DFT results

Calculations on the (0001) facet of C14CaS4Ti2 in No. 2 with r2SCAN meta-GGA yield a surface energy γ of 0.04 J/m².
Calculations on MnAlZrO5 (manganese aluminum zirconium oxide) in No. 14 with r2SCAN+U yield a ΔHf of -3.07 eV per atom.
With r2SCAN meta-GGA, we obtain for Na6WO6 (sodium tungsten oxide) in No. 148 a volumetric mass density of 4.17 g/cm^3, an energy above the convex hull of competing phases of 5 meV atom⁻¹ and a cohesion energy of 4.40 eV per atom.
Calculations on Ga2CrO5 in Cc with r2SCAN+U yield a volumetric mass density of 5.77 g/cm^3, an energy above the convex hull of competing phases of 54 meV atom⁻¹ and a N(EF) of 0.05 per eV per atom.
Calculations on Ag5O4P in No. 31 with r2SCAN meta-GGA yield a ΔHf of -0.99 eV per atom.
Calculations on Ca3TiO5 (calcium titanium oxide) in No. 194 with r2SCAN meta-GGA yield a volumetric mass density of 3.48 g/cm^3, an energy above the convex hull of competing phases of 146 meV atom⁻¹ and a cohesion energy of 6.00 eV per atom.
With HSE06 hybrid DFT, we obtain for ZnMn3Te4 (zinc manganese telluride) in No. 164 a calculated E_gap of 1.26 eV.
With r2SCAN meta-GGA, we obtain for O4ScY in No. 13 a volume of 11.7 A^3/atom.
With r2SCAN meta-GGA, we obtain for the (110) facet of GeO4Tc in No. 13 a surface energy γ of 1.21 J/m².
With r2SCAN meta-GGA, we obtain for AsCo3Fe3LiP3 in No. 187 a modulus of rigidity of 89 GPa and a tensile modulus of 224 GPa.
Calculations on Ni2FeNbO6 (nickel iron niobium oxide) in No. 146 with PBE0 yield a volume of 10.4 A^3/atom.
Calculations on Na3Zn2P3 (sodium zinc phosphide) in No. 2 (NSP calculation) with r2SCAN meta-GGA yield a volumetric mass density of 3.13 g/cm^3 and a cohesion energy of 2.55 eV per atom.